{"compound": "tetragonal AgSn4Se5", "space_group": "I4/m", "method": "HSE06 hybrid DFT", "density of states N(E) averaged over approximately E_F ± 0.2 eV [states/eV per atom]": 0.267}
{"compound": "(100)-oriented monoclinic CoAg3Cu2 surface", "space_group": "C2/m", "system": "thickness t = 16.4 Å", "method": "r2SCAN meta-GGA", "density of states N(E) averaged over approximately E_F ± 0.2 eV [states/eV per atom]": 0.367, "degree of spin polarisation around E_F [%]": -23.37, "maximum site-projected spin moment [μ_B]": 1.939}
{"compound": "cubic Cs2BiF6", "space_group": "Fm-3m", "method": "DFT-LDA", "remark": "doubtful: the average over energy may be far from the value at the Fermi level itself, and can even change the other way", "density of states N(E) averaged over approximately E_F ± 0.2 eV [states/eV per atom]": 0.543}
{"compound": "(001)-oriented tetragonal La2IrRhB2N2 surface", "space_group": "P-4m2", "system": "thickness t = 15.0 Å", "method": "MGGAC", "density of states N(E) averaged over approximately E_F ± 0.2 eV [states/eV per atom]": 0.223}
{"compound": "Hf3RhCu2", "space_group": "P4/mmm", "system": "(101) surface, 9.2 Å film", "method": "mBEEF", "density of states N(E) averaged over approximately E_F ± 0.2 eV [states/eV per atom]": 0.986}
{"compound": "(110)-oriented monoclinic BaLa8Ir4 surface", "space_group": "C2/m", "system": "thickness t = 4.1 Å", "method": "DFT (PBEsol)", "density of states N(E) averaged over approximately E_F ± 0.2 eV [states/eV per atom]": 0.904}
{"compound": "orthorhombic Fe2NiTe2", "space_group": "Ibam", "system": "2D slab, 2 layers thick", "method": "DFT-LDA", "density of states N(E) averaged over approximately E_F ± 0.2 eV [states/eV per atom]": 1.004, "degree of spin polarisation around E_F [%]": -25.19, "maximum site-projected spin moment [μ_B]": 2.543}
{"compound": "monoclinic VSnS4", "space_group": "C2/m", "system": "2D slab, 1L", "method": "r2SCAN+D3(BJ)", "density of states N(E) averaged over approximately E_F ± 0.2 eV [states/eV per atom]": 0.239, "degree of spin polarisation around E_F [%]": 80.65, "maximum site-projected spin moment [μ_B]": 1.147}
{"compound": "(101)-oriented tetragonal AgCu2Al2 surface", "space_group": "P4/mbm", "system": "thickness t = 10.3 Å", "method": "DFT-LDA", "density of states N(E) averaged over approximately E_F ± 0.2 eV [states/eV per atom]": 0.331}
{"compound": "WPt5Cu4", "space_group": "P4/mmm", "method": "DFT (PBEsol)", "density of states N(E) averaged over approximately E_F ± 0.2 eV [states/eV per atom]": 0.762, "Hill-averaged shear modulus G_H [GPa]": 90.11, "modulus of elasticity (Hill average) [GPa]": 240.0, "elastic tensor component C11 [GPa]": 390.6, "elastic tensor component C12 [GPa]": 144.9, "elastic tensor component C13 [GPa]": 202.3}
{"compound": "(101)-oriented tetragonal Y5Sn3 surface", "space_group": "I4/mcm", "system": "thickness t = 13.5 Å", "method": "DFT-LDA", "density of states N(E) averaged over approximately E_F ± 0.2 eV [states/eV per atom]": 1.179}
{"compound": "(001)-oriented tetragonal CsO2 surface", "space_group": "I4/mmm", "system": "thickness t = 17.9 Å", "method": "rev-vdW-DF2", "density of states N(E) averaged over approximately E_F ± 0.2 eV [states/eV per atom]": 2.352}
{"compound": "Ni4Au2Sn7", "space_group": "C2/m", "system": "(100) surface, 19.7 Å film", "method": "WC", "density of states N(E) averaged over approximately E_F ± 0.2 eV [states/eV per atom]": 0.458}
{"compound": "(10-10)-oriented rhombohedral MgHfSn2 surface", "space_group": "R-3m", "system": "thickness t = 5.7 Å", "method": "HISS", "remark": "doubtful", "density of states N(E) averaged over approximately E_F ± 0.2 eV [states/eV per atom]": 0.414}
{"compound": "(100)-oriented monoclinic Co2Ni3Al2 surface", "space_group": "C2/m", "system": "thickness t = 7.5 Å", "method": "AM05", "density of states N(E) averaged over approximately E_F ± 0.2 eV [states/eV per atom]": 1.149, "degree of spin polarisation around E_F [%]": -52.32, "maximum site-projected spin moment [μ_B]": 1.522}
{"compound": "NbAu4", "space_group": "I4/m", "system": "(101) surface, 10.5 Å film", "method": "WC", "density of states N(E) averaged over approximately E_F ± 0.2 eV [states/eV per atom]": 0.662}
{"compound": "(110)-oriented tetragonal LaScZn2 surface", "space_group": "P4/mmm", "system": "thickness t = 4.9 Å", "method": "AM05", "density of states N(E) averaged over approximately E_F ± 0.2 eV [states/eV per atom]": 1.318}
{"compound": "(311)-oriented fluorite-type PtSn2 surface", "system": "thickness t = 7.8 Å", "method": "DFT (PBEsol)", "density of states N(E) averaged over approximately E_F ± 0.2 eV [states/eV per atom]": 0.411}
{"compound": "(100)-oriented tetragonal ScAlGe surface", "space_group": "P4/nmm", "system": "thickness t = 3.9 Å", "method": "HISS", "density of states N(E) averaged over approximately E_F ± 0.2 eV [states/eV per atom]": 0.574}
{"compound": "(110)-oriented tetragonal ordered RuGe0.5Sn0.5 surface", "space_group": "P4/mmm", "system": "thickness t = 6.5 Å", "method": "r2SCAN meta-GGA", "density of states N(E) averaged over approximately E_F ± 0.2 eV [states/eV per atom]": 0.617}
{"compound": "Pt5Zn2Al", "space_group": "Pbam", "system": "(100) surface, 8.1 Å film", "method": "r2SCAN+SOC", "density of states N(E) averaged over approximately E_F ± 0.2 eV [states/eV per atom]": 0.482}
{"compound": "(11-20)-oriented hexagonal BaAuGe surface", "space_group": "P-6m2", "system": "thickness t = 11.1 Å", "method": "HSE06 hybrid DFT", "density of states N(E) averaged over approximately E_F ± 0.2 eV [states/eV per atom]": 0.594}
{"compound": "LaZn2As2", "space_group": "P-3m1", "system": "(11-20) surface, 8.5 Å film", "method": "DFT (PBEsol)", "density of states N(E) averaged over approximately E_F ± 0.2 eV [states/eV per atom]": 0.590}
{"compound": "(010)-oriented orthorhombic RuRhPtAl3 surface", "space_group": "Amm2", "system": "thickness t = 4.2 Å", "method": "mBEEF", "density of states N(E) averaged over approximately E_F ± 0.2 eV [states/eV per atom]": 0.543}
{"compound": "SrRh2Zn2", "space_group": "I4/mmm", "system": "(100) surface, 10.6 Å film", "method": "MVS", "density of states N(E) averaged over approximately E_F ± 0.2 eV [states/eV per atom]": 0.564}
{"compound": "TaVN", "space_group": "P3m1", "method": "DFT (PBEsol)", "density of states N(E) averaged over approximately E_F ± 0.2 eV [states/eV per atom]": 0.459, "Fermi velocity averaged over the Fermi surface [10⁵ m/s]": 4.780, "Hill-averaged shear modulus G_H [GPa]": 139.6, "modulus of elasticity (Hill average) [GPa]": 356.6, "elastic tensor component C11 [GPa]": 488.2, "elastic tensor component C12 [GPa]": 127.6}
{"compound": "(110)-oriented cubic Li2PtAl surface", "space_group": "F-43m", "system": "thickness t = 12.7 Å", "method": "DFT (PBEsol)", "density of states N(E) averaged over approximately E_F ± 0.2 eV [states/eV per atom]": 0.380}
{"compound": "(100)-oriented tetragonal NbNi2Si2 surface", "space_group": "I4/mmm", "system": "thickness t = 5.4 Å", "method": "r2SCAN meta-GGA", "density of states N(E) averaged over approximately E_F ± 0.2 eV [states/eV per atom]": 0.695}
{"compound": "(010)-oriented orthorhombic Sc2Pt4AlGe surface", "space_group": "Amm2", "system": "thickness t = 8.8 Å", "method": "HSE06 hybrid DFT", "density of states N(E) averaged over approximately E_F ± 0.2 eV [states/eV per atom]": 0.304}
{"compound": "Ti6In2N", "space_group": "P-3m1", "system": "(10-10) surface, 5.1 Å film", "method": "r2SCAN meta-GGA", "density of states N(E) averaged over approximately E_F ± 0.2 eV [states/eV per atom]": 1.581}
{"compound": "IrSn2", "system": "(311) surface slab, ~8 Å thick", "method": "BEEF-vdW", "density of states N(E) averaged over approximately E_F ± 0.2 eV [states/eV per atom]": 0.755}
{"compound": "RuB", "system": "(10-10) film, about 12 Å thick, with Ga for the outermost B", "method": "HSEsol", "density of states N(E) averaged over approximately E_F ± 0.2 eV [states/eV per atom]": 0.279}